First-principles data

Formula & Case & Functional & Remark & Deviation of the cation interplanar spacing d_1,2 from its bulk value (planes indexed from the surface, averaged over the two film surfaces) [%] & Deviation of the cation interplanar spacing d_2,3 from its bulk value (planes indexed from the surface, averaged over the two film surfaces) [%] & Deviation of the cation interplanar spacing d_3,4 from its bulk value (planes indexed from the surface, averaged over the two film surfaces) [%] & Deviation of the cation interplanar spacing d_4,5 from its bulk value (planes indexed from the surface, averaged over the two film surfaces) [%] & Deviation of the cation interplanar spacing d_5,6 from its bulk value (planes indexed from the surface, averaged over the two film surfaces) [%] & Deviation of the cation interplanar spacing d_6,7 from its bulk value (planes indexed from the surface, averaged over the two film surfaces) [%] \\
\hline
t-HfO$_2$ (110) slab in vacuum (P42/nmc, 12 cation layers) & bare slab, Miller indices for a 3.6 × 3.6 × 5.2 Å cell & r2SCAN+rVV10 & this method missed its lab check; it may have no barrier to the lower form; only metastable & 5.1 & 4.7 & 2.0 & 1.2 & 0.3 & 0.2 \\